DFT results

According to hybrid DFT (HSE06), ZrSn3Se2S6 (C2/m, No. 12) (remark: doubtful: it includes the strain energy of another functional's geometry) has a mixing energy relative to ZrSn3Se8 and ZrSn3S8 in the P-3m1 structure of 7.936 meV atom⁻¹.